Q: What does HSE06 hybrid DFT give for the (010) surface of BaCaZn in C2/m (4.4 Å film) (remark: doubtful: it includes the strain energy of another functional's geometry)?
A: The surface energy is 0.4 J/m².

Task: estimate the MACE-MPA-0 (machine-learned potential) result for Pb substituting for Ga (14-fold site) in YRuGa3 in Pm-3m (1 in 18).
Answer: substitution energy 0.4 eV

Task: estimate the PET-OMAD-S (machine-learned potential) result for the lanthanum yttrium arsenide La₅YAs₆ in C2/m, monoclinic (remark: without LO-TO splitting).
Answer: highest zone-center phonon frequency 160 cm⁻¹

Q: What does DFT (PBEsol) give for Fe substituting for Co (site 3 of 3) in RuCoAl2 in P4mm (1 in 12)?
A: The substitution energy is 0.5 eV.

Task: estimate the vdW-DF-cx result for a neutral missing zirconium atom (VZr) (site 1 of 3) in zirconium niobium nitride Zr₃Nb₄N₇ in Cm, monoclinic (42-atom cell).
Answer: density of states within about 0.4 eV of the Fermi level 0.258 states/eV per atom

Task: estimate the DFT (PBEsol) result for phosphorus substituting for arsenic (PAs) in Sc₃AsS₂ in C2/m, monoclinic (1 in 5).
Answer: density of states within about 0.4 eV of the Fermi level 0.430 states/eV per atom

Task: estimate the DFT-LDA result for the scandium indium oxide ScInO₃ in R3̄, rhombohedral.
Answer: calculated widest gap near the Fermi level 2.882 eV and calculated gap between filled and empty levels 2.882 eV

Task: estimate the BLYP+D3 result for an ultrathin sheet of aluminium thiophosphate in C2/m, monoclinic (2 layers).
Answer: electron affinity 3.4 eV

Q: What does r2SCAN+SOC give for the (001) surface of HfB in Cmcm (11.2 Å film)?
A: The work function is 3.3 eV.

Task: estimate the r2SCAN meta-GGA result for Al3As2Sb in Pmn21.
Answer: lattice constant a 4.132 Å, lattice constant b 12.44 Å and lattice constant c 5.818 Å

Q: What does rVV10 give for a neutral missing tin atom (VSn) (site 2 of 2) in zirconium titanium tin selenide Zr₂TiSn₂Se₁₀ in P3m1, trigonal (45-atom cell, from the pure elements)?
A: The formation energy is 2.2 eV.

Q: What does r2SCAN+rVV10 give for Ge₂Bi₂S₅ in P3̄m1, trigonal?
A: The calculated smallest direct gap is 0.789 eV.

Task: estimate the DFT-LDA result for intermetallic TiNb in Pm3̄m, cubic.
Answer: density of states within about 0.2 eV of the Fermi level 2.012 states/eV per atom and mean Fermi velocity 3.799 10⁵ m/s

Q: What does DFT (PBEsol) give for intermetallic Cu₃AuAg₆ in C2, monoclinic (remark: doubtful: the cell and its end members may not have kept one structure)?
A: The energy of mixing from Au2Ag3 and Cu2Ag3 in the Immm structure is 6.024 meV/atom.

Task: estimate the HSE06 hybrid DFT result for Ag substituting for Hf in Hf2Si in I4/mcm (1 in 16).
Answer: density of states within about 0.4 eV of the Fermi level 0.430 states/eV per atom

Task: estimate the r2SCAN meta-GGA result for titanium substituting for tin (TiSn) in NiAs-type SnCu (1 in 16).
Answer: density of states within about 0.4 eV of the Fermi level 0.377 states/eV per atom, spin polarisation near the Fermi level 9.77 %, net spin moment of the cell 1.642 μB and largest spin moment on one atom 1.144 μB

Task: estimate the r2SCAN meta-GGA result for neutral magnesium on the antimony site (MgSb) (8-fold site) in magnesium lanthanum antimonide MgLaSb₂ in P4/nmm, tetragonal (32-atom cell).
Answer: mean outward shift of the defect site's first shell of neighbours -0.015 Å and largest shift of a host atom 0.147 Å

Task: estimate the DFT (PBEsol) result for intermetallic LaZr₂Ga₂ in I4/mmm, tetragonal.
Answer: formation energy -0.4 eV per atom

Q: What does HISS give for the (110) surface of La2BiTe in I41/amd (9.2 Å film)?
A: The calculated band gap is 0.0 eV.

Task: estimate the DFT-LDA result for cadmium substituting for gallium (CdGa) (site 2 of 3) in In₅Ga₃Se₇S in P1, triclinic (1 in 6) (remark: doubtful).
Answer: net spin moment of the cell 0.000 μB and largest spin moment on one atom 0.000 μB

Task: estimate the DFT-LDA result for the (001) face of calcium cadmium oxide Ca₂CdO₃ in Immm, orthorhombic (20.0 Å film).
Answer: calculated smallest direct gap 1.445 eV

Task: estimate the HSE06 hybrid DFT result for titanium substituting for gallium (TiGa) in rhombohedral lanthanum gallium oxide in R3̄c, rhombohedral (12.5% Ti).
Answer: lattice constant a 5.550 Å, lattice constant c 13.30 Å, mean distance from the doped site to its 6 nearest neighbours 2.022 Å and change in volume per atom 0.709 %

Task: estimate the PET-OMat-S (machine-learned potential) result for Mn substituting for Fe in FeCo2Ga in Fm-3m (1 in 8).
Answer: substitution energy -0.2 eV

Q: What does OFR2 give for arsenic substituting for germanium (AsGe) in iron cobalt germanide Fe₁₂CoGe₃ in Pm3̄m, cubic (1 in 6)?
A: The density of states within about 0.4 eV of the Fermi level is 0.887 states/eV per atom, the spin polarisation near the Fermi level is -27.37 %, the net spin moment of the cell is 52.71 μB and the largest spin moment on one atom is 2.488 μB.